Simulation summary

[rev-vdW-DF2] TiZrS3Se (No. 156), +1% uniaxial deformation along [11-20]: volume = 21.3 Å³ per atom
[r2SCAN] Sc5InN6 (P2/m), +2% uniaxial strain along [010]: lowest optical phonon at the zone centre (negative if imaginary) = 122.0 cm⁻¹